Within DFT (PBEsol), the band of the Si-O stretch of OH bonded to Si (one mode per cell) at the reacting site after the step O-SiMe3* + GaMe3 → O-GaMe2* + SiMe4 (earlier: SiMe3(NMe2) binds at O-H and loses NMe2 as HNMe2) on hydroxylated α-cristobalite SiO2(101) (single silanols, 4.9 OH/nm²) (A_cell = 1.6 nm²) (remark: not checked against measurements; the product may have lower forms; rough, from few k-points) is found to have an integrated IR absorption intensity per cell, summed over both in-plane polarisations of 240 km/mol.